Simulation summary

CdSnPSb (Cc) by GGA-PBEsol → B$_0$ 51 GPa
W$_3$SeS$_4$Te (Cm) by PET-OMat-S+D3(BJ) (machine-learned potential) → B$_0$ 55 GPa
CaAsP$_2$ (P-1) by r²SCAN → B$_0$ 53 GPa
intermetallic PtPd$_4$Au$_4$ (I4/mmm) by EAM (force field) → B$_0$ 176 GPa
In$_3$AlZn$_4$Rh$_4$Ir$_4$ (P-43m) by GGA-PBEsol → B$_0$ 208 GPa
Sc$_5$As$_4$S (I4/m) by GGA-PBEsol → B$_0$ 96 GPa
NiCu$_2$Pt$_6$WMo$_2$ (Amm2) by EAM (force field) → B$_0$ 193 GPa
Mo$_2$W$_3$S$_5$Se$_5$ (Cm) by MACE-MPA-0+D3(BJ) (machine-learned potential) → B$_0$ 66 GPa
Fe4CoGa (P4/mmm) by PET-OMat-S (machine-learned potential) → B$_0$ 135 GPa
TiVO$_4$ (titanium vanadium oxide) (P2$_1$2$_1$2$_1$) by MACE-MPA-0 (machine-learned potential) → B$_0$ 174 GPa
WO3 (P4/nmm) by r²SCAN (remark: doubtful: two programs disagree under PBEsol) → B$_0$ 177 GPa; vs observed: WO3 (P21/c): bulk modulus = 27 GPa
intermetallic HfRhPtIn (I-4m2) by MACE-MPA-0 (machine-learned potential) → B$_0$ 176 GPa
intermetallic CuNiAl$_{12}$ (R-3) by PET-OMat-S (machine-learned potential) → B$_0$ 91 GPa
ZrNiSi (zirconium nickel silicide) (I4/mmm) by GGA-PBEsol → B$_0$ 170 GPa
intermetallic BaLa$_2$Co (R-3m) by PET-OMat-S (machine-learned potential) → B$_0$ 18 GPa
intermetallic RhNiPt$_3$ (Cm) by MACE-MPA-0 (machine-learned potential) → B$_0$ 243 GPa